Within PBEsol, a Ru-on-Nb substitution in ferroelectric lithium metaniobate (R3c) (1 of 8 replaced) is found to have a total magnetization of the cell of 3 μB and a largest local magnetic moment (spin contribution) of 1.515 μB. A Si-on-As substitution in BiAsSe$_3$ (R3m) (1 of 7 replaced) was studied in AK13, where its total magnetization of the cell equals 1 μB and its largest local magnetic moment (spin contribution) equals 0.302 μB. Within HSE06, a neutral H interstitial in LaCr4Se8 (R-3m) (26-atom cell) is found to have a total magnetization of the cell of 23.01 μB and a largest local magnetic moment (spin contribution) of 3.099 μB. Cr substituting for Al in β-Al2TiO5 (Cmcm) (12.5% Cr) was studied in r²SCAN+rVV10, where its total magnetization of the cell equals 3 μB and its largest local magnetic moment (spin contribution) equals 2.459 μB. Within LDA, a substitutional Mo impurity (site 2 of 2) in 4H-germanium (1 of 32 replaced) (remark: doubtful: the moment doesn't fit the electron count, so bands are partly filled on this k-mesh) is found to have a total magnetization of the cell of 0.761 μB and a largest local magnetic moment (spin contribution) of 0.613 μB. A Co-on-Al substitution in β-silver aluminium oxide (1 of 8 replaced) was studied in optB86b-vdW+U, where its total magnetization of the cell equals 4 μB and its largest local magnetic moment (spin contribution) equals 3.006 μB. A Sb-on-Hg substitution in CsLiHgTe$_2$ (cesium lithium mercury telluride) (I$\bar{4}$m2) (1 of 5 replaced) was studied in r2SCAN, where its total magnetization of the cell equals 1 μB and its largest local magnetic moment (spin contribution) equals 0.256 μB. Within r2SCAN, the neutral Re self-interstitial in PbReF$_6$ (lead rhenium fluoride) (R$\bar{3}$) (cell size N$_{atoms}$ = 32) (remark: doubtful) is found to have a total magnetization of the cell of 9 μB and a largest local magnetic moment (spin contribution) of 1.758 μB. A Si-on-P substitution (site 2 of 2) in lithium titanium pyrophosphate (P2$_1$) (1 of 8 replaced) was studied in PBEsol (remark: doubtful: the cell isn't fully relaxed), where its total magnetization of the cell equals 3 μB and its largest local magnetic moment (spin contribution) equals 0.617 μB. Within PBEsol, Heusler MnCo$_2$Si (Fm$\bar{3}$m) is found to have a total magnetization of the cell of 40 μB and a largest local magnetic moment (spin contribution) of 2.914 μB. When it is measured, the ordered moment is 3.6 μB (L21, for Mn). A K-on-Ba substitution in NaBa$_3$RuO$_6$ (sodium barium ruthenium oxide) (R$\bar{3}$c) (1 of 12 replaced) was studied in r²SCAN+rVV10 (remark: not the ground state), where its total magnetization of the cell equals 11 μB and its largest local magnetic moment (spin contribution) equals 1.629 μB. A neutral missing Ga atom (site 5 of 8) in ordered GaP$_{0.75}$As$_{0.25}$ (R3m) (cell size N$_{atoms}$ = 48) was studied in r2SCAN (remark: doubtful), where its total magnetization of the cell equals 0.972 μB. A Fe-on-Mo substitution (next to 8 Mo) in ordered W$_{0.25}$Mo$_{0.75}$ (Fm$\bar{3}$m) (1 of 24 replaced) was studied in r²SCAN+rVV10 (remark: doubtful: the moment doesn't fit the electron count, so bands are partly filled on this k-mesh), where its total magnetization of the cell equals 3.623 μB and its largest local magnetic moment (spin contribution) equals 3.074 μB. Within MS0, a Sn-on-S substitution in sulfur(VI) oxide (P2$_1$/c) (1 of 8 replaced) is found to have a total magnetization of the cell of 2 μB and a largest local magnetic moment (spin contribution) of 0.748 μB. An As-on-S substitution (site 4 of 4) in a sheet of WMo$_4$S$_4$Se$_6$ (25% As-doped) was studied in r2SCAN (remark: doubtful), where its total magnetization of the cell equals 0.086 μB and its largest local magnetic moment (spin contribution) equals 0.022 μB. Within MGGAC, a neutral Ga vacancy in Ga2TaSbO8 (Cmmm) (24-atom cell) is found to have a total magnetization of the cell of 3 μB and a largest local magnetic moment (spin contribution) of 0.732 μB.